## C7H6ClN3 (P21/c)
HSE06 results
calculated direct band gap: 3.83 eV
calculated band gap with SOC: 3.83 eV

## tetragonal AlPd5Y (P4/mmm)
r2SCAN results
electric field gradient (EFG) Vzz at yttrium nuclei: -1.00 ×10²¹ V/m²
ηQ(Y): 0.00
electric field gradient (EFG) Vzz at aluminum nuclei: -0.44 ×10²¹ V/m²
ηQ(Al): 0.00
Al quadrupolar coupling magnitude: 1.57 MHz
Al NQR frequency ν_NQR (highest line): 0.471 MHz

## tetragonal Zn5AgCu4 (P4/mmm)
r2SCAN results
shear modulus of elasticity: 37.3 GPa
modulus of elasticity: 102 GPa
Poisson ratio: 0.37
mass density: 8.76 g/cm³
B: 128 GPa
universal elastic anisotropy (AU): 9.5

## monoclinic Rh2Ti6N (P21/c)
r2SCAN results
formation energy from the elements: -0.81 eV atom⁻¹